DFT results

Crystal, Symmetry, Method, Remark, Calculated band gap [eV], lab value
rhombohedral Os2Ba6ON6, R-3, r2SCAN, -, 0.0, -
orthorhombic Sn3HfO8, Pmmm, HSE06, -, 3.2, -
cubic Pt3Pa, Pm-3m, r2SCAN, -, 0.0, -
gamma-MnS, P63mc, HSE06, -, 3.9, -
trigonal La5Ge2Se2, P-3m1, r2SCAN+D4, -, 0.0, -
PbGd8O13, R-3m, HSE06, -, 3.3, -
monoclinic NaC4Bi2Se, P2/m, r2SCAN+rVV10, -, 0.0, -
Dy2O3, P3m1, HSE06, 4f levels left out, 4.6, Dy2O3 (Ia-3): band gap 5.0 eV
CsLi4Mg2V3Si12O36, C2, r2SCAN, -, 3.3, -
ThZrO4, P2/c, HSE06, -, 6.0, -
monoclinic Be2Y2O5, C2/c, HSE06, -, 6.0, -
trigonal Ti2HfN3, P-3m1, r2SCAN, -, 0.0, -